GW (G₀W₀@PBE) run on Li2TaNbO6 (P4/m) finished: calculated band gap = 3.1 eV